Formula; Symmetry; Theory; Remark; Result
Al5As8GaIn2; I-4m2; PET-MAD-S 1.6 (machine-learned potential); -; "Voigt–Reuss–Hill shear modulus 35.16 GPa; polycrystalline Young's modulus (Hill) 89.22 GPa; maximum zone-centre phonon frequency ω_max of the modelled cell 360.4 1/cm; energy of mixing ΔE_mix (reference states: InGa3As4 and Al3InAs4, both in space group P-43m) 0.612 meV/atom"
BaO6SrTiZr; Pmm2; rigid-ion Morse (force field); doubtful; "Voigt–Reuss–Hill shear modulus 95.29 GPa; polycrystalline Young's modulus (Hill) 241.3 GPa; maximum zone-centre phonon frequency ω_max of the modelled cell 900.9 1/cm; Hill-averaged Poisson ratio 0.266; polycrystalline longitudinal elastic wave velocity v_l 7.269 km/s; polycrystalline shear wave velocity 4.102 km/s"